compound & space group & case & theory & result \\
\hline
YCu & - & (110) film, about 7 Å thick, with Zr for the outermost Y & GGA-PBE & electron work function 3.7 eV \\
ZrO2 & P42/nmc & (100) surface, 8.9 Å film & GGA-PBEsol & VBM depth below vacuum 5.1 eV \\
Ca$_4$Sb$_2$Se (11-20) surface & #187 & 5.0-Å-thick slab & GGA-PBEsol & electron affinity (EA) 2.4 eV \\
CoFePd & #156 & - & GGA-PBE & magnetization M 1.6 μB/atom \\